At the RPBE level, C (carbon) [Fd-3m, no. 227] (under [221] uniaxial tensile stress) (remark: not checked against measurements) shows an engineering tensile strain at the peak stress of 13.2 %.
At the GGA-PBEsol level, Al3Sc (scandium trialuminide) [Pm-3m, no. 221] (L1_2 phase, under uniaxial tensile stress along [111]) (remark: not checked against measurements) shows an engineering tensile strain at the peak stress of 27.5 %.
At the r2SCAN meta-GGA level, InAs (indium arsenide) [F-43m, no. 216] (under [111] uniaxial tensile stress) (remark: not checked against measurements) shows an engineering tensile strain at the peak stress of 16.4 %.
According to GGA-PBEsol, NiSi [Pnma] (MnP-type structure, axes b < a < c, in tension along [110], other stresses relaxed) (remark: not checked against measurements; not well converged with the k-mesh, so an early peak may not be real) has an engineering tensile strain at the peak stress of 12.5 %.
According to r2SCAN meta-GGA, Si3N4 (silicon nitride) [P63/m, no. 176] (structure type β-Si3N4, tensile axis ∥ [10-11], other σij = 0) (remark: not checked against measurements) has an engineering tensile strain at the peak stress of 24 %.
According to r2SCAN meta-GGA, TiN (titanium nitride) [Fm-3m, no. 225] (under [221] uniaxial tensile stress) (remark: not checked against measurements; in r2SCAN an instability sets in before the peak) has an engineering tensile strain at the peak stress of 30 %.
At the RPBE level, SrTiO3 (strontium titanate) [Pm-3m, no. 221] (cubic perovskite structure, in tension along [111], other stresses relaxed) (remark: not checked against measurements; in r2SCAN the structure is unstable, or nearly so, even before it's strained; another distortion may set in much earlier; earlier instabilities weren't tested) shows an engineering tensile strain at the peak stress of 45 %.
According to GGA-PBEsol, GaAs [F-43m] (in tension along [100], other stresses relaxed) (remark: not checked against measurements) has an engineering tensile strain at the peak stress of 28.8 %.